According to r²SCAN, Ru segregated at the Σ5 (310)[001] symmetric tilt grain boundary in fcc Rh (Rh-site substitution, d = 2.3 Å from the GB plane, GB area per solute 0.91 nm²) (remark: this method missed its lab check) has a dopant or impurity segregation energy, bulk Rh substitutional site as zero (negative if trapped) of 0.01 eV.